Calculated properties

Formula, Symmetry, Case, Method, Remark, Result
Li2YLuSeS3, Pm, -, DFT-r2SCAN, doubtful, m_e* 0.46 m0
Ag3Ga, Pm-3m, +1.6% biaxial strain in the (111) plane, DFT-r2SCAN, -, cell volume per atom 17.2 A^3/atom
MoVC2, P6_3/mmc, -, PET-OMat-S (machine-learned potential), without LO-TO splitting, ω_max(Γ) 708 cm-1
NaIn3P2Te2, P-4m2, -2% biaxial strain in the (001) plane, HISS, without LO-TO splitting, ω_max(Γ) 340 cm-1
Ga5PAsSb3, R3m, +1% uniaxial strain along [11-20], PET-OMat-S (machine-learned potential), -, E_strained − E_unstrained 0.617 meV atom⁻¹; uniaxial stress (tension positive) 0.750 GPa
double perovskite NaLa2TaO6, -, -1.6% biaxial strain in the (010) plane, r2SCAN+SOC, -, E_strained − E_unstrained 4.059 meV atom⁻¹; mean in-plane normal stress in the tension-positive convention -3.001 GPa
Al6PSb5, P3m1, -, DFT-r2SCAN, -, harmonic average of the effective mass of holes over crystal directions 0.266 m0
CaAu2AgZn2, P-3m1, -, DFT-PBEsol, -, density of electronic states g(E) within roughly 0.2 eV on either side of the Fermi level 0.333 states/eV per atom; G_VRH 29.14 GPa; aggregate Young's modulus Y (VRH) 77.48 GPa; c11 156.1 GPa; c12 90.39 GPa; c13 53.17 GPa